Simulation summary

[DFT-HSE06] silicon (Si), complex of indium at a substitutional site and a chromium interstitial defect (In_{Si}–Cr_{i}), charge 0, spin 5/2, about C3v symmetry, nucleus: Si with 3 Si at 2.33 to 2.37 Å, 1 In at 2.60 Å and 1 Cr at 2.81 Å, 2.81 Å from the atom with the most spin, mean of 3 alike: spin density integrated over the atom's Voronoi cell = 0.047 electrons, p contribution to the site's PAW-sphere spin magnetisation = 0.007 electrons, Nd↑ − Nd↓ in the atom's PAW sphere = 0.003 electrons
[r²SCAN+rVV10] (0001)-oriented β-Si3N4 covered by NH2 and NH species at respective areal densities of 6.0 and 6.0 per nm², etch step (*N)2(*NH)Si(CH3) + HCl(g) → (*N)2(*NH)SiCl + CH4(g) (HCl replacing CH3), 1.50 nm² surface cell (remark: not checked against measurements; a proton is already shared or passed in the adsorbed state): pre-reaction adsorption energy (negative = favorable) = -1.06 eV
[optB86b-vdW on r²SCAN geometries] V2AlC (space group P63/mmc), Ti migration by the vacancy mechanism, on Al's site, paired with a vacancy of Al (remark: the same calculation in r2SCAN missed its lab check): Ea for diffusion at constant cv = 1.03 eV
[RPBE at r²SCAN's lattice] aluminum nitride (AlN), complex of boron substituting for aluminum and germanium substituting for aluminum (B_{Al}–Ge_{Al}), charge +1, Cs symmetry, local vibrational mode: the highest of 2, mostly of atoms other than the defect's B, in a phonon gap (remark: its lab check passed, but had no case like this): harmonic vibrational frequency = 607 1/cm
[r²SCAN+rVV10] a shorted capacitor of wurtzite Al0.67Sc0.33N (0001) between Rh(111) electrodes, 8 cation planes thick, ordered alloy with zigzag chains of the rarer cation, fcc Rh strained to fit the film, abrupt single-domain model, polarized from bottom to top, with one N moved from the film's outermost layer into the electrode at the bottom interface, one per 83 Å², neutral cell, planes counted from the interface that the polarization points away from (remark: not checked against measurements): mean net Bader charge on the cations of cation layer 7 = 2.22 e, mean net Bader charge on the cations of cation layer 8 = 2.15 e
[rev-vdW-DF2] chd adsorbed on Ru(0001) precovered with 5.9 Cl per nm², 1.02 nm² cell, chd: 1,3-cyclohexadiene: nearest surface Ru distance from adsorbate C = 2.23 angstrom, nearest surface Ru distance from adsorbate H = 1.86 angstrom, maximum C–C bond distance in the adsorbate = 1.51 angstrom, length of the C–H bond in the adsorbed state = 1.17 angstrom
[r²SCAN with half a core hole] amorphous Ga-Zn-O with Ga:Zn = 1:5, O atom (neighbours Zn at 1.88 Å (which has 3 O), Ga at 1.94 Å (4 O), Zn at 2.13 Å (5 O), Zn at 2.15 Å (4 O); 2.12 Å from the defect) at an O vacancy (charge +2; the missing O was bonded to 4 Zn; nearest metals Zn at 1.9 Å, Zn at 2.0 Å, Zn at 2.3 Å, Zn at 2.4 Å and Ga at 2.9 Å) (remark: such values missed their lab check; a learned potential made the glass): change in oxygen K-edge X-ray absorption onset energy from that of the same atom without the defect = -0.33 eV, centre-of-gravity shift of the O K-edge absorption spectrum with respect to the same atom in the defect-free cell = -0.33 eV
[one-shot HSE06 on r²SCAN+rVV10 orbitals and geometries] unsupported 8-cation-layer (101) slab cleaved from ferroelectric o-ZrO2 (Pca21), [001] polar axis, 1 N per 37 Å² cell replacing O on the positive side, each paired with one H⁺ added to the negative side (remark: not checked against measurements; the bare film is only metastable): formation energy per surface charge pair from the bare film and NH3, with H2O as byproduct (negative values are favorable) = -0.015 eV
[PBE0-D3(BJ)/SMD//B3LYP-D4] cleavage of the Si–N bond in the silicon nitride model cluster Si(NHSiH3)(NH2)2-NH2 by aqueous HF2⁻ in the presence of NH4⁺, microsolvated by 3 additional H2O, c(preassociated etchant) = 1 mol/L, associative path (remark: this method missed its lab check; ωB97M-V's Si-N barriers are far below those from measured etch rates): Gibbs free energy of activation ΔG‡ at 25 °C for the greatest climb from the reactants or any previously reached minimum = 30.5 kJ mol⁻¹, log10(k_Eyring/s⁻¹) per bond at 25 °C with 1 mol/L pre-associated etchant = 7.5
[DFT-r2SCAN] copper dialuminide (CuAl2) (space group I4/mcm), Si_Cu + O_i defect complex, θ-phase, 96 lattice sites per supercell, pair distance 3.09 Å, sharing 2 host neighbours, O sitting next to 4 Al atoms: minimum O-Al distance = 1.91 angstrom
[rev-vdW-DF2] reaction Co(tmeda)Cl2* → Co(CH3N(CH3)CH2CHN(CH3)CH3)Cl2* + H* on Si-terminated CoSi2(111), tmeda: tetramethylethylenediamine (remark: this method puts whole depositions too far uphill; a bond is so stretched that an adsorbate may be little more than its pieces): ΔrE for separately adsorbed species = -0.25 eV
[DFT-r2SCAN] tetragonal STO, silver substituting for titanium (Ag_{Ti}), total magnetic moment 0 μB for q = +1 and 1 μB for q = 0 (remark: the same atoms are lower as another defect; one charge is never the lowest (negative U); the carrier changes its orbital on the way; depends on the cell's size; may include a distortion of the host itself; from an extrapolated curve; such barriers missed their lab check, and real ones can be far lower): classical electron-capture energy barrier from the crossing of the configuration-coordinate curves, initial charge +1 = 0.17 eV
[HSE06-D3(BJ)//r²SCAN+rVV10] beta-ZrF4 (-111), ligand transfer F* + SiBr4 → Br* + SiFBr3, which hands Br to a top Zr atom (originally bonded to 6 F), 1.80 nm² surface cell (remark: not checked against measurements): pre-reaction adsorption energy, negative for a bound state = -0.65 eV, reaction energy from the separated reactants to the separated products = -0.24 eV, ΔE_rxn (separated reactants → adsorbed products, before desorption) = -0.90 eV, product desorption energy = 0.66 eV
[rev-vdW-DF2//r²SCAN+rVV10] bare m-WO3(001) surface, etch step *OH + *OH → *O + H2O(g) (H2O forming from OH and a neighbouring OH; once the site has reacted with 2 HF), 1.08 nm² surface cell (remark: not checked against measurements; the initial surface may have a lower form): reaction energy with the separated products as the final state = 1.74 eV, energy change of the surface reaction up to the adsorbed products, without desorption = -0.31 eV
[PBE0-D3(BJ)/SMD//B3LYP-D4] Si-O hydrolysis of SiF3-OGa(OH)2(H2O) (Ga silicate cluster) aided by H3PO4(aq), associative pathway, 3 additional explicit waters, etchant concentration 1 mol/L (remark: this method missed its lab check; the vibrations don't confirm a saddle; includes the metal's uptake of water; the metal may hold too few waters; forms with a further bridge, which can be much lower, were left out): free energy of the third transition state (Si-O bond breaking with hydrogen transfer) with respect to the isolated reactants at 25 °C = 17.8 kJ mol⁻¹
[r²SCAN+rVV10] SnSSe/ZrSe2 heterobilayer (SnSSe on top, S-Sn-Se from the bottom) with the top layer slid 7/12 of the long cell diagonal from AbC CbA stacking, sites lettered from the bottom, anions upper-case, strained to a shared lattice, AbC AcB at 1/3 (remark: not checked against measurements): total energy relative to the AbC AcB stacking = 17.00 meV per unit cell, d_int (distance between the layers' facing atomic planes) = 3.167 angstrom, out-of-plane potential difference (top minus bottom, in vacuum) = 240.2 mV